Computed values

| Compound | Symmetry | Functional | Result |
|---|---|---|---|
| YAgGa | P-62m | r²SCAN | average Bader volume of Y 16.5 Å³; average Bader volume of Ag 23.3 Å³; average Bader volume of Ga 22.8 Å³ |
| YRhAu<sub>2</sub> | P4/mmm | HSE | calculated band gap 0.00 eV |
| KSrY(BO<sub>3</sub>)<sub>2</sub> | P2<sub>1</sub>/m | r²SCAN | E above hull 0.0 meV atom⁻¹; cohesive energy 6.34 eV per atom; ρ<sub>calc</sub> 3.81 g cm⁻³ |
| Nb14WPd | Cmmm | r²SCAN | ρλ along the worst axis 10.2 ×10⁻¹⁶ Ω m² |
| MgPd5Sb | P4/mmm | r²SCAN | NN Pd–Sb separation 2.64 Å; NN Mg–Pd separation 2.79 Å; Pd–Pd nearest-neighbor distance 2.79 Å |
| AgCrHfS<sub>4</sub> | P2/m | r²SCAN | electric field gradient V<sub>zz</sub> at Cr 1.12 ×10²¹ V/m²; electric field gradient asymmetry η at the chromium nucleus 0.24; modulus of the chromium nuclear quadrupole coupling e²Qq/h 4.05 MHz; highest pure quadrupole resonance frequency of chromium 2.04 MHz; electric field gradient V<sub>zz</sub> at Hf -3.23 ×10²¹ V/m²; electric field gradient asymmetry η at the hafnium nucleus 0.53 |
| Tl<sub>2</sub>MnCl<sub>6</sub> | Fm-3m | r2SCAN+U+rVV10 | spacing between the uppermost valence band and the next one of like spin 0.00 eV |
| ZrNi<sub>6</sub>Ga | P4/mmm | r²SCAN | electric field gradient V<sub>zz</sub> at Zr 1.56 ×10²¹ V/m²; electric field gradient asymmetry η at the zirconium nucleus 0.00; modulus of the zirconium nuclear quadrupole coupling e²Qq/h 6.65 MHz; highest pure quadrupole resonance frequency of zirconium 1.99 MHz; electric field gradient V<sub>zz</sub> at Ga -0.50 ×10²¹ V/m²; electric field gradient asymmetry η at the gallium nucleus 0.00 |
| LiPr(CO3)2 | C2/c | r²SCAN | electron effective mass along a direction 11° from the reciprocal axis c* 1.2 m0; b-axis electron effective mass 1.9 m0; conduction-band effective mass at 11° from the a axis 4.0 m0 |
| Sc<sub>3</sub>Zr<sub>2</sub>Ag | P4/mmm | r²SCAN | modulus of rigidity (G) 33.7 GPa; Young's modulus E 87.7 GPa; Poisson ratio 0.30; ρ<sub>calc</sub> 5.23 g cm⁻³; bulk modulus −V(∂P/∂V) 74.5 GPa; universal anisotropy index A^U 0.87 |
| Sc<sub>6</sub>GeP<sub>2</sub>Se<sub>3</sub> | C2/m | r²SCAN | ρλ along the worst axis 25.8 ×10⁻¹⁶ Ω m² |
| Ag2CdTiS4 | I-42m | r²SCAN | modulus of the titanium nuclear quadrupole coupling e²Qq/h 5.48 MHz; highest pure quadrupole resonance frequency of titanium 1.17 MHz; electric field gradient V<sub>zz</sub> at S 2.37 ×10²¹ V/m²; electric field gradient asymmetry η at the sulfur nucleus 0.24; modulus of the sulfur nuclear quadrupole coupling e²Qq/h 3.98 MHz; highest pure quadrupole resonance frequency of sulfur 2.01 MHz |